First-principles data

At the B3LYP-D4/C-PCM with no outer waters level, the [Al(CHO2)(H2O)5]2+ cation in aqueous media (octahedral, singlet, ligand bound by 1 carboxyl O; ligand, in any protonation state: formate) shows an O–H bond length for the most positively charged H of 0.972 angstrom, an E_ZPE of 397.9 kJ/mol and a ligancy of Al of 6.
At the B3LYP-D4/C-PCM with no outer waters level, [Zr(NH2O)(OH)3(H2O)2](aq) (distorted pentagonal bipyramidal, singlet, ligand bound by 1 O on N and 1 amine N; ligand, in any protonation state: hydroxylamine) shows an O–H bond length for the most positively charged H of 0.971 angstrom, an E_ZPE of 305.5 kJ/mol and a ligancy of Zr of 7.
At the B3LYP-D4/C-PCM with no outer waters level, aqueous-phase [Sc(NH3)(H2O)7]3+ (SAPR-8, S = 0) shows an O–H bond length for the most positively charged H of 0.971 angstrom, an E_ZPE of 560.6 kJ/mol and a ligancy of Sc of 8.
According to B3LYP-D4/C-PCM with no outer waters, the [Sn(NH3)3(H2O)2]2+ cation in aqueous media (roughly square pyramidal, singlet) has an O–H bond length for the most positively charged H of 0.970 angstrom, an E_ZPE of 421.8 kJ/mol and a ligancy of Sn of 5.
At the B3LYP-D4/C-PCM with no outer waters level, [Bi(HO2)2(H2O)4]⁺ dissolved in water (roughly octahedral, singlet, ligand bound by 2 O, protonated at O ×2; ligand, in any protonation state: peroxide) shows an O–H bond length for the most positively charged H of 0.973 angstrom, an E_ZPE of 341.2 kJ/mol and a ligancy of Bi of 6.
At the B3LYP-D4/C-PCM with no outer waters level, [Ge(C3H4O3)(OH)2(H2O)](aq) (trigonal bipyramidal, singlet, ligand bound by 1 alcohol O and 1 carboxyl O; ligand, in any protonation state: L-lactate) shows an O–H bond length for the most positively charged H of 0.974 angstrom, an E_ZPE of 331.5 kJ/mol and a ligancy of Ge of 5.
According to B3LYP-D4/C-PCM with no outer waters, [Sn(C2H4NO2)(OH)3(H2O)](aq) (distorted octahedral, singlet, ligand bound by 1 amine N and 1 carboxyl O; ligand, in any protonation state: glycinate) has an O–H bond length for the most positively charged H of 0.973 angstrom, an E_ZPE of 350.5 kJ/mol and a ligancy of Sn of 6.
At the B3LYP-D4/C-PCM with no outer waters level, [Co(C4H4O6)(H2O)3](aq) (octahedral, quartet, ligand bound by 1 alcohol OH and 2 carboxyl O, protonated at alcohol O and coordinated alcohol O; ligand, in any protonation state: L-tartrate) shows an O–H bond length for the most positively charged H of 0.971 angstrom, an E_ZPE of 434.8 kJ/mol and a ligancy of Co of 6.
At the B3LYP-D4/C-PCM with no outer waters level, [CdCl(OH)(H2O)3](aq) (distorted trigonal bipyramidal, singlet) shows an O–H bond length for the most positively charged H of 0.971 angstrom, an E_ZPE of 219.1 kJ/mol and a ligancy of Cd of 5.
At the B3LYP-D4/C-PCM with no outer waters level, HNO3 dissolved in water (singlet, protonated at O; ligand, in any protonation state: nitrate) shows an O–H bond length for the most positively charged H of 0.982 angstrom and an E_ZPE of 68.2 kJ/mol.
At the B3LYP-D4/C-PCM with no outer waters level, [Sr(C2O4)(H2O)6](aq) (square antiprismatic, singlet, ligand bound by 2 carboxyl O; ligand, in any protonation state: oxalate) shows an O–H bond length for the most positively charged H of 0.970 angstrom, an E_ZPE of 431.5 kJ/mol and a ligancy of Sr of 8.
According to B3LYP-D4/C-PCM with no outer waters, [Sr(H3SiO4)(H2O)6]⁺ dissolved in water (distorted dodecahedral, singlet, ligand bound by 1 O and 1 OH, protonated at O ×2 and coordinated O; ligand, in any protonation state: silicate) has an O–H bond length for the most positively charged H of 0.970 angstrom, an E_ZPE of 487.8 kJ/mol and a ligancy of Sr of 8.
At the B3LYP-D4/C-PCM with no outer waters level, the [Cd(NH2OH)2(H2O)5]2+ cation in aqueous media (distorted pentagonal bipyramidal, singlet, ligand bound by 1 O on N and 1 amine N, protonated at O on N and amine N; ligand, in any protonation state: hydroxylamine) shows an O–H bond length for the most positively charged H of 0.971 angstrom, an E_ZPE of 543.7 kJ/mol and a ligancy of Cd of 7.
According to B3LYP-D4/C-PCM with no outer waters, [MoO2(C2H3O2)(C2H4O2)(OH)(H2O)](aq) (distorted octahedral, singlet, ligand bound by 2 carboxyl O, protonated at carboxyl O; ligand, in any protonation state: acetate) has an O–H bond length for the most positively charged H of 0.972 angstrom, an E_ZPE of 412.8 kJ/mol and a ligancy of Mo of 6.
At the B3LYP-D4/C-PCM with no outer waters level, [CrCl(OH)3(H2O)2]− in water (octahedrally coordinated, quartet spin state) shows an O–H bond length for the most positively charged H of 0.971 angstrom, an E_ZPE of 231.1 kJ/mol and a ligancy of Cr of 6.
At the B3LYP-D4/C-PCM with no outer waters level, [Ir(NH3)4(H2O)2]⁴⁺ in aqueous solution (doublet state, octahedral geometry) shows an O–H bond length for the most positively charged H of 0.978 angstrom, an E_ZPE of 558.5 kJ/mol and a ligancy of Ir of 6.
At the B3LYP-D4/C-PCM with no outer waters level, aqueous [NbOF3(OH)(H2O)]⁻ (distorted octahedral, singlet) shows an O–H bond length for the most positively charged H of 0.971 angstrom, an E_ZPE of 118.8 kJ/mol and a ligancy of Nb of 6.
According to B3LYP-D4/C-PCM with no outer waters, [NbO(C5H7O2)(OH)2(H2O)](aq) (distorted octahedral, singlet, ligand bound by 2 carbonyl O; ligand, in any protonation state: acetylacetonate) has an O–H bond length for the most positively charged H of 0.971 angstrom, an E_ZPE of 431.0 kJ/mol and a ligancy of Nb of 6.
At the B3LYP-D4/C-PCM with no outer waters level, aqueous [Pd(CH3N5)(OH)(H2O)2]⁺ (square planar, singlet, ligand bound by 1 ring N, protonated at ring N; ligand, in any protonation state: 5-aminotetrazolate) shows an O–H bond length for the most positively charged H of 0.974 angstrom, an E_ZPE of 342.1 kJ/mol and a ligancy of Pd of 4.
At the B3LYP-D4/C-PCM with no outer waters level, [VOF4(H2O)]− in water (distorted octahedral structure, 2S + 1 = 1) shows an O–H bond length for the most positively charged H of 0.970 angstrom, an E_ZPE of 93.6 kJ/mol and a ligancy of V of 6.
At the B3LYP-D4/C-PCM with no outer waters level, [Ni(CH2N5)2(H2O)4](aq) (octahedral, triplet, ligand bound by 2 ring N; ligand, in any protonation state: 5-aminotetrazolate) shows an O–H bond length for the most positively charged H of 0.971 angstrom, an E_ZPE of 543.6 kJ/mol and a ligancy of Ni of 6.
According to B3LYP-D4/C-PCM with no outer waters, the [Ni(C3H4N2)2(H2O)4]2+ cation in aqueous media (octahedral, triplet, ligand bound by 2 ring N, protonated at ring N ×2; ligand, in any protonation state: pyrazole) has an O–H bond length for the most positively charged H of 0.971 angstrom, an E_ZPE of 645.6 kJ/mol and a ligancy of Ni of 6.
According to B3LYP-D4/C-PCM with no outer waters, aqueous-phase [Ga(C2H3N3)2(H2O)4]3+ (octahedral, singlet, ligand bound by 2 ring N, protonated at ring N ×2; ligand, in any protonation state: 1,2,4-triazole) has an O–H bond length for the most positively charged H of 0.974 angstrom, an E_ZPE of 592.5 kJ/mol and a ligancy of Ga of 6.
At the B3LYP-D4/C-PCM with no outer waters level, [TiF3(H2O)3](aq) (doublet state, octahedral geometry) shows an O–H bond length for the most positively charged H of 0.971 angstrom, an E_ZPE of 207.3 kJ/mol and a ligancy of Ti of 6.